* NiSi (#59): PBEsol min. optical phonon freq. at Γ (imag. as negative) 179.2 1/cm
* Ru2MoTi (#123): PBEsol min. optical phonon freq. at Γ (imag. as negative) 133.5 1/cm
* ordered Sn0.5Ge0.5SSe (#6), uniaxial [001] strain of +2.4%, laterally clamped: LDA min. optical phonon freq. at Γ (imag. as negative) 75.04 1/cm
* ZnGaScO4 (#74): SevenNet-0 (machine-learned potential) min. optical phonon freq. at Γ (imag. as negative) 106.1 1/cm
* ordered In0.75Ga0.25Te (#156): PET-OMAD-S+D3(BJ) (machine-learned potential) min. optical phonon freq. at Γ (imag. as negative) 20.17 1/cm
* B2NSb (#156): PBEsol min. optical phonon freq. at Γ (imag. as negative) -151.3 1/cm
* CuNiCo2 (#139): PET-OMat-S (machine-learned potential) min. optical phonon freq. at Γ (imag. as negative) 180.3 1/cm
* Al3ScC3 (#194), (0001) biaxial strain, ε = +1.5%: PBEsol min. optical phonon freq. at Γ (imag. as negative) 32.28 1/cm
* Co5Pt3Ni2 (P4/mmm): EAM (force field) min. optical phonon freq. at Γ (imag. as negative) 47.39 1/cm
* Hf3Si3N8 (#174): r²SCAN min. optical phonon freq. at Γ (imag. as negative) -50.34 1/cm
* TaS2, nanosheet, in-plane strain: -0.8%, biaxial: PBEsol min. optical phonon freq. at Γ (imag. as negative) 229.4 1/cm
* ordered Ge0.25Si0.75 (#5), (001) biaxial strain, ε = -1.5%: MACE-MPA-0 (machine-learned potential) min. optical phonon freq. at Γ (imag. as negative) 85.23 1/cm
* In3NPAs (#156): PET-OMAD-S (machine-learned potential) min. optical phonon freq. at Γ (imag. as negative) 36.79 1/cm
* α-quartz SiO2: PBE+D4 min. optical phonon freq. at Γ (imag. as negative) 130.9 1/cm
* SnZrS4 (#10): PBE+D3(BJ) min. optical phonon freq. at Γ (imag. as negative) 38.99 1/cm
* In2ZnGd2Li (#187): PET-OMat-S (machine-learned potential) min. optical phonon freq. at Γ (imag. as negative) -37.20 1/cm
* CuPbS2 (#123): LDA min. optical phonon freq. at Γ (imag. as negative) -122.4 1/cm
* Mo3Ti (#65): SevenNet-l3i5 (machine-learned potential) min. optical phonon freq. at Γ (imag. as negative) 84.27 1/cm
* trigonal Te (P3221): PBE+D3(BJ) min. optical phonon freq. at Γ (imag. as negative) 81.00 1/cm
* MgZnO2 (P3m1), -1% biaxial strain in the (0001) plane: rigid-ion Morse (force field) min. optical phonon freq. at Γ (imag. as negative) 127.6 1/cm
* SiGe (P3m1), at 2 GPa: GFN1-xTB (tight binding) min. optical phonon freq. at Γ (imag. as negative) 46.01 1/cm
* HfAl2MgO6 (#44): SevenNet-l3i5 (machine-learned potential) min. optical phonon freq. at Γ (imag. as negative) -105.7 1/cm
* ordered CdS0.5Se0.5 (#115): PET-OMAD-S (machine-learned potential) min. optical phonon freq. at Γ (imag. as negative) 43.91 1/cm
* ordered W0.5Mo0.5O2 (#187), (0001)-plane biaxial strain: -3%, cell clamped out of plane: PBE+D3(BJ) min. optical phonon freq. at Γ (imag. as negative) 25.24 1/cm
* LiC (#71), (001) biaxial strain, ε = +1%: MACE-MPA-0 (machine-learned potential) min. optical phonon freq. at Γ (imag. as negative) 262.3 1/cm
* AlScLuN3 (#107): PET-OMat-S (machine-learned potential) min. optical phonon freq. at Γ (imag. as negative) -186.2 1/cm
* antifluorite Mg2Sn (Fm-3m), at 1 GPa: CHGNet 0.3.0 (machine-learned potential) min. optical phonon freq. at Γ (imag. as negative) 162.7 1/cm
* CrCoSeTe (P3m1): MACE-MPA-0 (machine-learned potential) min. optical phonon freq. at Γ (imag. as negative) 103.5 1/cm
* LuTaO4 (P-4m2), at 10 GPa: PET-OMAD-S+D3(BJ) (machine-learned potential) min. optical phonon freq. at Γ (imag. as negative) 102.2 1/cm
* InBAs2 (#115), (001) biaxial strain, ε = +1.5%: LDA min. optical phonon freq. at Γ (imag. as negative) 77.38 1/cm
* Ga2AlPAs2 (I-4m2): optB88-vdW min. optical phonon freq. at Γ (imag. as negative) 100.8 1/cm
* Ga2AlP3 (P3m1), +2.4% biaxial strain in the (0001) plane: PBEsol min. optical phonon freq. at Γ (imag. as negative) 51.50 1/cm